{"compound": "Na3SbS4", "space_group": "I-43m", "method": "r²SCAN", "theoretical E_g^dir [eV]": 2.43}
{"compound": "lead lutetium oxide Pb₂Lu₂O₅", "space_group": "P2₁/m, no. 11", "method": "HSE06", "theoretical E_g^dir [eV]": 2.59, "ρ_calc [g/cc]": 9.81}
{"compound": "Au₃BrS", "space_group": "Pmma, no. 51", "method": "HSE06", "theoretical E_g^dir [eV]": 2.40}
{"compound": "IrO2F2", "space_group": "Cc", "method": "r²SCAN", "theoretical E_g^dir [eV]": 0.97}
{"compound": "yttrium bismuth telluride YBiTe₃", "space_group": "R3m, no. 160", "method": "HSE06", "theoretical E_g^dir [eV]": 1.41}
{"compound": "potassium vanadium technetium oxide KVTcO₅", "space_group": "C2/c, no. 15", "method": "r²SCAN+U", "theoretical E_g^dir [eV]": 0.68}
{"compound": "lithium strontium aluminum oxide LiSr₂AlO₄", "space_group": "Cmc2₁, no. 36", "method": "HSE06", "theoretical E_g^dir [eV]": 4.75}
{"compound": "chromium(III) fluoride", "space_group": "R3̄c, no. 167", "experiment": "density = 3.78 g/cm³ (specific gravity, anhydrous)", "method": "HSE06", "theoretical E_g^dir [eV]": 5.21, "ρ_calc [g/cc]": 3.62}